DFT-PBEsol run on Sn3Ge3Si5C in No. 8 finished: E_form = 0.26 eV atom⁻¹
PBEsol+D3(BJ) run on SrCaAg3 in No. 63 (remark: doubtful: it includes the strain energy of another functional's geometry) finished: E_form = -0.19 eV atom⁻¹
TM run on Mn3Cr3Fe5Si5 in No. 160 (remark: doubtful) finished: E_form = -0.43 eV atom⁻¹
DFT-PBEsol run on Al3GaSe4TeS in Pm finished: E_form = -0.70 eV atom⁻¹
TM run on MnPtSe4 in No. 12 (remark: not the ground state; doubtful: it includes the strain energy of another functional's geometry) finished: E_form = -0.42 eV atom⁻¹
DFT (LDA) run on KNi2TeSe in Cmcm (remark: doubtful: it includes the strain energy of another functional's geometry) finished: E_form = -0.48 eV atom⁻¹
PET-OMAD-S (machine-learned potential) run on YSc4 in No. 87 finished: E_form = 0.05 eV atom⁻¹
PET-MAD-S 1.6 (machine-learned potential) run on TaPd5Zn4 in No. 123 finished: E_form = -0.53 eV atom⁻¹
DFT-r2SCAN run on Cu2NiO3 in No. 59 (remark: not the ground state) finished: E_form = -0.81 eV atom⁻¹
r2SCAN+rVV10 run on CuSnS3 in No. 11 (remark: doubtful: it includes the strain energy of another functional's geometry) finished: E_form = -0.34 eV atom⁻¹
DFT-r2SCAN run on ordered MgSe0.25Te0.75 in No. 38 finished: E_form = -1.14 eV atom⁻¹
MACE-MPA-0 (machine-learned potential) run on ZrTaSn2Se8 in No. 10 (remark: doubtful: it includes the strain energy of another functional's geometry) finished: E_form = -0.68 eV atom⁻¹